aqueous conversion of [MoO3(HPO4)]²⁻ (tetrahedral, singlet, ligand bound by 1 phosphoryl O, protonated at phosphoryl O) to [MoO3(HPO4)(H2O)]²⁻ (octahedral, singlet, ligand bound by 2 phosphoryl O, protonated at phosphoryl O), balanced by liquid water; ligand, in any protonation state: phosphate by r2SCAN-D4/SMD//B3LYP-D4 with no outer waters (remark: not checked against measurements) -> standard Gibbs free energy change at 25 °C 12.6 kJ mol⁻¹
freestanding Hf0.5Zr0.5O2 membrane with (110) faces and 2 cation layers, derived from the tetragonal P42/nmc polymorph, indexed on a 3.6 × 3.6 × 5.2 Å cell, Hf and Zr in alternate planes, in-plane lattice relaxed, with areas as cut, bare by one-shot HSE06 on r2SCAN+rVV10 orbitals and geometries (remark: not checked against measurements) -> total energy of the corresponding bulk phase relative to the bulk m-phase (P21/c) 125.9 meV per cation